DFT results

Task: estimate the r2SCAN result for Sr3Au2Sn (P4/mmm).
Answer: field gradient Vzz (Au) 5.52 ×10²¹ V/m², field gradient's asymmetry (Au) 0.00, quadrupole coupling size (Au) 73.0 MHz and highest NQR line (Au) 36.5 MHz

Task: estimate the r2SCAN result for La2AgAu (Pm).
Answer: field gradient Vzz (Au) 20.2 ×10²¹ V/m², field gradient's asymmetry (Au) 0.12, quadrupole coupling size (Au) 267 MHz and highest NQR line (Au) 134 MHz

Q: What does r2SCAN give for IrPd2Al8 (C2/m)?
A: The field gradient Vzz (Ir) is 19.8 ×10²¹ V/m², the field gradient's asymmetry (Ir) is 0.83, the quadrupole coupling size (Ir) is 390 MHz and the highest NQR line (Ir) is 216 MHz.

Q: What does r2SCAN give for CoNiIr (C2/m)?
A: The field gradient Vzz (Co) is -1.89 ×10²¹ V/m².

Task: estimate the r2SCAN result for HfAu4Zn3 (P4/mmm).
Answer: field gradient Vzz (Hf) -5.28 ×10²¹ V/m², quadrupole coupling size (Hf) 430 MHz, highest NQR line (Hf) 92.1 MHz, field gradient Vzz (Au) -3.32 ×10²¹ V/m² and field gradient's asymmetry (Au) 0.88

Q: What does r2SCAN give for ZrPtZn2 (Cmcm)?
A: The field gradient Vzz (Pt) is -11.7 ×10²¹ V/m² and the field gradient's asymmetry (Pt) is 0.22.

Task: estimate the r2SCAN result for CaAu3Ga (Pa-3).
Answer: field gradient Vzz (Au) -19.4 ×10²¹ V/m² and field gradient's asymmetry (Au) 0.47

Q: What does r2SCAN give for the 119Sn Mössbauer resonance in Y6FeSn2 (P-62m)?
A: The field gradient Vzz (Sn) is 2.52 ×10²¹ V/m².

Task: estimate the r2SCAN result for MgIr2Ga3 (Cmmm).
Answer: field gradient Vzz (Ir) -10.4 ×10²¹ V/m² and field gradient's asymmetry (Ir) 0.10

Q: What does r2SCAN give for Na2PaIrO6 (C2/m)?
A: The field gradient Vzz (Ir) is -13.0 ×10²¹ V/m² and the field gradient's asymmetry (Ir) is 0.96.

Q: What does r2SCAN give for LuIr3B2 (P6/mmm)?
A: The field gradient Vzz (Ir) is 17.4 ×10²¹ V/m² and the field gradient's asymmetry (Ir) is 0.50.

Task: estimate the r2SCAN result for ZrNiPt2 (I4/mmm).
Answer: field gradient Vzz (Pt) 13.1 ×10²¹ V/m² and field gradient's asymmetry (Pt) 0.00